{"compound": "InAl3As2P2", "space_group": "P3m1", "method": "r²SCAN", "electron band mass [m_0]": 0.38}
{"compound": "IAtCl2", "space_group": "P-1", "method": "HSE06+D3(BJ)", "electron band mass [m_0]": 0.86}
{"compound": "double perovskite Ba2YSbO6", "space_group": "Fm-3m", "system": "+6.75% shear strain between [110] and [001]", "method": "mBJ", "remark": "doubtful", "electron band mass [m_0]": 0.54}
{"compound": "Rb2ZnSnTe4", "space_group": "I-42m", "system": "[001] axis strained uniaxially by -0.5%", "method": "GGA-PBEsol", "electron band mass [m_0]": 0.29}
{"compound": "MgSn3O4", "space_group": "P4mm", "system": "at p = 0.5 GPa", "method": "rev-vdW-DF2", "electron band mass [m_0]": 0.46}
{"compound": "C6H14Se5", "space_group": "C2", "system": "at p = 3 GPa", "method": "r²SCAN", "electron band mass [m_0]": 0.88}
{"compound": "SeO2Cl2", "space_group": "Fdd2", "method": "BLYP+D3(BJ)", "remark": "doubtful: it relaxed to a cell whose proportions differ from the given one's by over 8%", "electron band mass [m_0]": 0.58}
{"compound": "gamma-Ge3N4", "space_group": "Fd-3m", "system": "ε_biax = -2.4% in the (110) plane, all other strains zero", "method": "GGA-PBEsol", "electron band mass [m_0]": 0.36}
{"compound": "Sn2HfSiO6", "space_group": "R3", "method": "rev-vdW-DF2", "electron band mass [m_0]": 0.99}
{"compound": "Sn3S4Se2", "system": "nanosheet, strained +3% along both in-plane axes", "method": "GLLB-SC", "remark": "doubtful", "electron band mass [m_0]": 0.42}
{"compound": "SnGeSSe", "space_group": "Pm", "system": "sheared by +1.5% between the [100] and [001] axes", "method": "HLE16", "electron band mass [m_0]": 0.36}
{"compound": "NaLiZnS2", "space_group": "P3m1", "method": "WC", "electron band mass [m_0]": 0.20}
{"compound": "AlGaSe2Te", "space_group": "R3m", "method": "v2-sregTM", "electron band mass [m_0]": 0.14}
{"compound": "orpiment (As2S3)", "system": "[001] axis strained uniaxially by -1.2%", "method": "r²SCAN+D3(BJ)", "electron band mass [m_0]": 1.13}
{"compound": "NaAg3C4N4S4", "space_group": "P1", "method": "r²SCAN", "remark": "doubtful", "electron band mass [m_0]": 1.95}
{"compound": "C6H10ClNPbS2", "space_group": "P-1", "method": "HSE06+D3", "electron band mass [m_0]": 1.44}
{"compound": "SiP2O7", "space_group": "P6_3/m", "method": "LDA", "electron band mass [m_0]": 0.54}
{"compound": "WO3", "space_group": "P-42_1m", "system": "[001] axis strained uniaxially by -1.6%", "method": "optB88-vdW", "remark": "doubtful", "electron band mass [m_0]": 0.39, "experiment": "unstrained WO3 (P21/c): electron mass 0.9 m_e (298 K, approximate value)"}
{"compound": "GeAt2", "space_group": "P6_3mc", "method": "r²SCAN+rVV10", "electron band mass [m_0]": 0.18}
{"compound": "GeClBr", "space_group": "C2/m", "method": "GLLB-SC", "electron band mass [m_0]": 0.53}
{"compound": "Mg2TiO4", "space_group": "I-42d", "method": "r²SCAN", "electron band mass [m_0]": 3.49}
{"compound": "ZnPb3S4", "space_group": "R-3m", "method": "r²SCAN", "electron band mass [m_0]": 0.28}
{"compound": "C4F6", "space_group": "R-3m", "system": "at 3 GPa", "method": "TASK", "remark": "doubtful", "electron band mass [m_0]": 4.72}
{"compound": "CCl3F3Pb", "space_group": "C2/m", "method": "HSE06+D3", "electron band mass [m_0]": 1.90}
{"compound": "C10H24Cu2N4O8", "space_group": "P-1", "system": "at 4 GPa", "method": "TPSS", "remark": "not the ground state; doubtful", "electron band mass [m_0]": 3.14}
{"compound": "As2SSe2", "space_group": "C2/m", "system": "at p = 0.5 GPa", "method": "LDA", "electron band mass [m_0]": 0.14}
{"compound": "ScBiS3", "space_group": "R3c", "system": "ε_biax = +2% in the (0001) plane, all other strains zero", "method": "HSE06", "remark": "doubtful", "electron band mass [m_0]": 0.62}
{"compound": "C14H24Si2", "space_group": "C2/m", "system": "at p = 2 GPa", "method": "HISS", "remark": "doubtful", "electron band mass [m_0]": 1.67}
{"compound": "CsBiSSe", "space_group": "R3m", "system": "ε_biax = +1.6% in the (0001) plane, all other strains zero", "method": "HSE06", "electron band mass [m_0]": 0.22}
{"compound": "C10H4Cl2N2S", "space_group": "P-1", "system": "at p = 6 GPa", "method": "rVV10", "remark": "doubtful", "electron band mass [m_0]": 1.21}
{"compound": "Ba2In2O5", "space_group": "Ima2", "method": "GGA-PBEsol", "electron band mass [m_0]": 0.25}
{"compound": "wurtzite GaP", "system": "at p = 2 GPa", "method": "SCAN+rVV10", "remark": "doubtful", "electron band mass [m_0]": 0.32, "experiment": "GaP (F-43m): electron mass 0.25 m_e (n-type, cyclotron mass, B along [100], pulsed-field cyclotron resonance)"}